First-principles data

Cu2ZnSnSTe3 (P1)
functional: CHGNet 0.3.0 (machine-learned potential)
volume: 27.1 Å3/atom

MoVSSe3 (P3m1), -1% biaxial strain in the (0001) plane
functional: PBE+D3(BJ)
magnetization M: 0.13 μB per atom